Simulation summary

formula, symmetry, case, functional, result
ZrMnSn, Pnma, -, DFT (r2SCAN), calculated band gap 0.00 eV
orthorhombic Ba1 Mg1 S2, "Pnma, No. 62", (001) facet, DFT (r2SCAN), ionization potential 5.67 eV
cubic In1 Nb1 O3, "Pm-3m, No. 221", -, DFT (r2SCAN), density 6.44 g/cm³; energy above competing phases 208 meV/atom; cohesive energy 5.62 eV/atom; states at Fermi level 0.29 per eV per atom
cubic Al1 O6 Os1 Pb2, "Fm-3m, No. 225", (221) facet, DFT (r2SCAN), surface energy 1.07 J/m²
orthorhombic Ge1 Sr1 W4, "Pmma, No. 51", -, DFT (r2SCAN), net magnetic moment 0.00 μB per atom
orthorhombic Te5 Zr2, "Cmcm, No. 63", -, r2SCAN+rVV10, net magnetic moment 0.00 μB per atom
orthorhombic Pd1 Te4, "Pmna, No. 53", -, r2SCAN+rVV10, bulk modulus 41 GPa
trigonal Ag1 Bi2 Rb1 Sn1, "P-3m1, No. 164", -, r2SCAN+rVV10, density 7.01 g/cm³; energy above competing phases 32 meV/atom; cohesive energy 2.71 eV/atom; states at Fermi level 0.13 per eV per atom